| Crystal | Case | Functional | Remark | Result |
|---|---|---|---|---|
| low-density amorphous InGaZnO4 (mass density 5.53 g/cm³) containing an H_i defect | realization no. 2 of the 168-atom cell | DD-PBE0 | a learned potential made the glass; the activation energy is too high, to judge by measurements; the highest saddle's energy is only estimated | percolation barrier for migration, referenced to the deepest site, charge +1 1.42 eV |
| amorphous SiO2 with 4.1 OH per nm² | reaction [C2H3O2]* + Ta(NMe2)5 → NMe2* + [C2H3O2]Ta(NMe2)4 (Ta(NMe2)5 = pentakis(dimethylamido)tantalum) at a full inhibitor layer of acetic acid (bound by AcOH + OH* → C2H3O2* + H2O; 3.4 per nm²), less one molecule per cell,, 1.45 nm² cell, gas at 10 Pa | transition-state theory on r2SCAN+rVV10 | not checked against measurements; an unconfirmed saddle; one patch of a glass that a learned potential made; the slab has a lower form; with estimated vibrations | log10 of the first-order pre-exponential factor for reaction of the adsorbed species in s⁻¹ at 250 °C 12.7; base-10 logarithm of the unimolecular rate constant from the adsorbed state in s⁻¹ at 250 °C -0.7 |